Calculated properties

1. Bi3In3Au (Fmm2), on the lattice of CuIn3Bi3: GGA-PBEsol DOS within ~0.2 eV of E_F 0.445 states/eV per atom
2. Ni4RhTa (F-43m), +2% biaxial strain in the (111) plane: r2SCAN-L DOS within ~0.2 eV of E_F 1.122 states/eV per atom